DFT (LDA) gives alpha-Ga$_{2}$O$_{3}$(0001) surface [R$\bar{3}$c] (6.7 Å film) an ionization potential of 7.52 eV. DFT (PBEsol) predicts that Pb substituting for Li in LiBaBO3 [P21/c] (1 in 4) has a total magnetization of the cell of 1 Bohr magnetons and a largest local magnetic moment (spin contribution) of 0.135 Bohr magnetons. DFT (PBEsol) gives a neutral La-on-Mg antisite in MgLa2Cu3Zn4 [P-4m2] (40-atom cell) a D(E) averaged from about 0.4 eV below to about 0.4 eV above E$_{F}$ of 0.673 states/eV per atom. DFT (r2SCAN) gives V$_{5}$RuFe$_{4}$(1 1 0) surface [P4/mmm] (8.1 Å film) (remark: doubtful) a total magnetic moment per atom of 0.08 μ_B/atom. hybrid DFT (HSE06) gives InGa$_{4}$Sb$_{5}$ [I$\bar{4}$] a calculated E$_{g}$^dir of 0.606 eV. HISS gives CaCO$_{3}$-IIIb(0 0 1) surface [P$\bar{1}$] (12.4 Å film) an ionization potential of 7.82 eV. DFT (PBEsol) gives a neutral silicon-site vacancy (site 5 of 6) in SnSi$_{3}$C$_{2}$Ge$_{2}$ [Pm] (32-atom cell) a D(E) averaged from about 0.4 eV below to about 0.4 eV above E$_{F}$ of 0.209 states/eV per atom. evGW@r²SCAN predicts that a phosphorus-on-oxygen substitution (3-fold site) in YSeO$_{3}$F [P2$_{1}$/c] (1 in 12) has a calculated maximum bandgap in the neighbourhood of the Fermi energy of 3.834 eV and a calculated energy gap between occupied and unoccupied states of 3.834 eV. hybrid DFT (HSE06) predicts that MnPdNiGa [I-4m2] (remark: doubtful: it includes the strain energy of another functional's geometry) has a ΔE$_{f}$ of -0.57 eV per atom. WC predicts that a neutral Ge interstitial in GeSi13 [Cm] (28-atom cell, Ge-rich) (remark: doubtful: it includes the strain energy of another functional's geometry) has a formation energy of 3.40 eV. MACE-MPA-0 (machine-learned potential) gives a neutral hafnium self-interstitial in HfPtGa$_{6}$ [R$\bar{3}$m] (32-atom cell, from the pure elements) a formation energy of -0.12 eV. HSE06+D3(BJ) predicts that a nitrogen-on-oxygen substitution in BaP$_{2}$O$_{4}$H$_{4}$ [Ccce] (1 in 16) has a calculated maximum bandgap in the neighbourhood of the Fermi energy of 3.127 eV, a calculated energy gap between occupied and unoccupied states of 2.589 eV, a total magnetization of the cell of 1 Bohr magnetons and a largest local magnetic moment (spin contribution) of 0.550 Bohr magnetons.